Simulation summary

Q: What does rVV10 give for ScSb3Se2Te4 (R3m) (remark: doubtful: the gap is so narrow that the bands may be inverted)?
A: The m_e* is 0.23 m_0.

Task: estimate the WC result for NaHTe (C2).
Answer: m_e* 0.40 m_0

Task: estimate the TASK result for Na2Mg2SbP (#129) (2 + 2 superlattice).
Answer: m_e* 0.34 m_0

Q: What does HSE06 give for MgSnN2 (#122)?
A: The m_e* is 0.19 m_0.

Q: What does r2SCAN+D3(BJ) give for Cs2Na2OI2 (#139)?
A: The m_e* is 0.55 m_0.

Q: What does PBEsol give for BaMgTe2 (#63)?
A: The m_e* is 0.38 m_0.

Q: What does PBEsol give for SrScF5 (#2) (remark: doubtful)?
A: The m_e* is 3.72 m_0.

Task: estimate the LDA result for CsLi2TeI (#107).
Answer: m_e* 0.41 m_0

Task: estimate the PBEsol result for Ir4Bi4SeS3 (R3).
Answer: m_e* 0.39 m_0

Q: What does MGGAC give for Ca3SbCl3 (#221)?
A: The m_e* is 0.49 m_0.

Task: estimate the LDA result for In2SeBr4 (#139).
Answer: m_e* 0.48 m_0

Task: estimate the PBEsol result for Sc3InO6 (#164).
Answer: m_e* 0.50 m_0

Task: estimate the LDA result for hexagonal Na3P.
Answer: m_e* 0.08 m_0

Q: What does WC give for RaTe3 (#113)?
A: The m_e* is 0.20 m_0.

Q: What does PBEsol give for ordered AlP0.8As0.2 (#82) (remark: doubtful)?
A: The m_e* is 0.32 m_0.

Task: estimate the r2SCAN result for SrAgRhH6 (F-43m).
Answer: m_e* 0.57 m_0

Q: What does PBEsol+D3 give for CuAuC8N6 (#8) (remark: doubtful)?
A: The m_e* is 5.10 m_0.

Q: What does r2SCAN+D3(BJ) give for Bi2STeBr2 (#156)?
A: The m_e* is 0.69 m_0.

Task: estimate the LDA result for SnPt3S8 (#12).
Answer: m_e* 0.39 m_0

Q: What does BEEF-vdW give for Sr4Zr3PbO12 (Im-3m)?
A: The m_e* is 0.37 m_0.

In the lab, In0.5Ga0.5Sb (alloy, F-43m) shows an electron mass of 0.065 m_e (polycrystal, 1.2e+19 carriers per cm³, 300 K, n-type, infrared reflectivity).
Q: What does HSE06 give for ordered In0.5Ga0.5Sb (#122)?
A: The m_e* is 0.02 m_0.

Q: What does optB88-vdW give for InGaSSe (#160)?
A: The m_e* is 0.13 m_0.

Q: What does r2SCAN give for Si2Sb2TeSe5 (#1)?
A: The m_e* is 0.18 m_0.

Task: estimate the MS1 result for Y2C3N6 (C2/m).
Answer: m_e* 0.83 m_0